First-principles data

[optB88-vdW//rev-vdW-DF2] Al(CH3CH(CH2)CH3)2(acac) adsorbed on Al-terminated RuAl(100), acac: acetylacetonate (remark: the same calculation in rev-vdW-DF2 missed its lab check): adsorption energy E_ads (negative = bound) = -3.13 eV, formation energy relative to Al(s), CH4(g), H2O(g) and H2(g) = 5.00 eV
[ωB97X-D3(BJ)] gaseous SiMe(OMe)2⁻, singlet, anion of: dimethoxo(methyl)silicon: Si–C distance (center to ligand) = 1.942 Å, Si–O distance (center to ligand) = 1.746 Å, smallest angle between Si–C and Si–O bonds at the same Si atom = 94 deg, θ_max(C–Si–O) = 101 deg, O-Si-O bond angle = 100 deg
[r2SCAN on HSE06 geometries] m-zirconia, O(i)-O(i) pair, charge +1, spin 1/2, about C1 symmetry, nucleus: O with 1 O at 1.36 Å and 3 Zr at 2.22 to 2.83 Å, part of the defect and with the most spin (remark: the sign means little, as η is near 1): oxygen-17 quadrupole coupling constant (QCC) = 13.3 MHz
[PBEsol] rutile TiO2 with 2 Al for Ti and 1 O vacancy in 16 formula units, lowest arrangement found, (100) film at 0% biaxial strain, space group Cm, the ideal rutile cell's axes (remark: not checked against measurements; functionals give different space groups): a = 4.580 Å, b-axis length = 4.580 Å, cell length c = 2.933 Å, V_f.u. = 30.76 Å3, greatest deviation of any interaxial angle from 90° = 1.1 deg
[r2SCAN + transition-state theory with r2SCAN vibrations] LuSi (lutetium monosilicide) (Cmcm, No. 63), Si_Lu–V_Lu defect complex (remark: this method missed its lab check on diffusion in compounds; its lowest form is 2 × Lu vacancy plus Si interstitial; a lower path may exist): log10 D_d ∥ b (defect diffusivity in cm²/s, T = 300 °C) = -19.4
[r2SCAN+rVV10//rev-vdW-DF2] decomposition SiHI* → SiH* + I* over Ni-terminated δ-Ni2Si(100), indexed with b < a < c (remark: the same calculation in rev-vdW-DF2 missed its lab check): energy barrier for the surface reaction from the adsorbed initial state = 0.39 eV
[PBEsol] W (tungsten) (Im-3m, No. 229), Li(W) center (remark: this method missed its lab check): ΔE_f at a hydrostatic volume change ΔV/V_0 = -1.5% = -98 meV, ΔE_f at a hydrostatic volume change ΔV/V_0 = +1.5% = 82 meV, change in defect formation energy at -2% biaxial strain in the (110) plane = -195 meV, change in defect formation energy at +2% biaxial strain in the (110) plane = 86 meV, formation energy change ΔE_form (uniaxial stress ∥ [100], -1% strain) = -34 meV, formation energy change ΔE_form (uniaxial stress ∥ [100], +1% strain) = 20 meV
[r2SCAN] monoclinic HfO2 (P21/c), Ti on Hf's site, net spin 0 μB at charge 0 and 1 μB at charge -1 (remark: from an extrapolated curve; such barriers missed their lab check, and real ones can be far lower): classical activation energy for electron capture at charge 0, from the CC diagram = 0.04 eV
[r2SCAN on r2SCAN+rVV10 geometries] pristine molybdenum (110) substrate, N atom (in NH2; bonded to 2 H, and to 2 Mo of the surface) of the adsorbed product of the step NH3 → NH2* + H* (NH3 dissociates at a bond to H), coverage 0.89 per nm² (remark: the product may have lower forms): ground-state partial charge on N from Bader analysis = -1.33 e, N Bader charge (core-hole state, incl. hole charge) = -1.35 e, Bader electron gain ΔN of the adsorbate in response to core ionization (overestimates the transferred charge) = 0.51
[PBEsol] Pca2₁ ZrO2 with 6.25% Gd on cation sites, compensated by vacancies on 1.56% of O sites, clamped to the polar phase's (001) plane at +2% biaxial strain, in its own lowest orientation, one quasi-random Zr30Gd2O63 cell (remark: not checked against measurements): ΔE vs. polar Pca21 film = -13.2 meV per formula unit
[PBE0-D3(BJ)] gas-phase reaction WOCl4(SMe2) → WOCl4 + Me2S (remark: this method missed its lab check): DH_298 (bond dissociation enthalpy) = 71.4 kJ/mol, ΔS(298 K, 1 bar) for the reaction = 160 J/(mol K)
[transition-state theory on optB88-vdW//r2SCAN+rVV10] amorphous SiO2 with 4.1 OH per nm², MoCl5 adsorbed on a full inhibitor layer of (dimethylamino)trimethylsilane (bound by SiMe3(NMe2) + H* → SiC3H9* + C2H7N; 2.8 per nm²), less one molecule per cell,, 1.45 nm² cell (remark: not checked against measurements; one patch of a glass that a learned potential made; the slab has a lower form; with estimated vibrations): activation energy of non-dissociative desorption at 400 °C (Arrhenius) = 0.71 eV, log10 of the molecular desorption rate constant in s⁻¹ at 250 °C = 9.6, log10 of the molecular desorption rate constant in s⁻¹ at 400 °C = 11.2, log10 of the molecular desorption rate constant in s⁻¹ at 550 °C = 12.2
[PBEsol on r2SCAN+rVV10 geometries] t-ZrO2 (101) slab in vacuum (P42/nmc, 6 cation layers), indexed on a 3.6 × 3.6 × 5.2 Å cell, 1×2 cell, bare, doped with 2 Y for Zr and 1 O vacancy per 91 Å² cell, dopants in the middle layers (remark: not checked against measurements): solution energy with chemical potentials set by bixbyite-type Y2O3 and m-ZrO2 = -0.001 eV per Y, absolute change in vacuum-level offset upon doping = 0.20 eV
[transition-state theory on HSE06-D3(BJ)//r2SCAN+rVV10] NH2/NH-terminated β-Si3N4(0001) (6.0 NH2 nm⁻², 6.0 NH nm⁻²), reaction N-Hf(C5H5)(NMe2)2* + NH3 → N-Hf(C5H5)(NH2)(NMe2)* + HNMe2 (co-reactant's ligand exchange; following N-H* + HfCp(NMe2)3 → N-Hf(C5H5)(NMe2)2* + HNMe2; the grafted Hf is bonded to one NH of the surface), 1.50 nm² cell (remark: r2SCAN+rVV10 missed its lab check on barriers): log10 r (r in s⁻¹ per free site), from the gas phase at 1 Torr and 100 °C = -3.7, log10 r (r in s⁻¹ per free site), from the gas phase at 1 Torr and 200 °C = -2.5, log10 r (r in s⁻¹ per free site), from the gas phase at 1 Torr and 300 °C = -1.7, log10 r (r in s⁻¹ per free site), from the gas phase at 1 Torr and 400 °C = -1.1, log k (base 10, s⁻¹) referenced to the adsorbed state, T = 100 °C = 2.0, log k (base 10, s⁻¹) referenced to the adsorbed state, T = 200 °C = 4.0
[ωB97M-V//ωB97X-D3(BJ)] the gas-phase ion-pair formation e⁻ + CrOCl2 → CrCl2⁺ + O⁻ + e⁻ (remark: not checked against measurements; unsure, as CCSD(T) disagrees): thermodynamic threshold energy at 0 K = 12.72 eV
[HSE06 (relaxed in HSE06)] interstitial F in amorphous In-Ga-Zn oxide (In:Ga:Zn = 1:3:6), at a site where it rests at charge -1 as a fluoride ion, with F bonded to Ga at 1.95 Å, Zn at 2.21 Å, Zn at 2.33 Å, Fermi level at the conduction band minimum, against ½F2 (remark: a learned potential made the glass; not checked against measurements; one site in one model): formation energy of the defect in the -1 charge state = -3.49 eV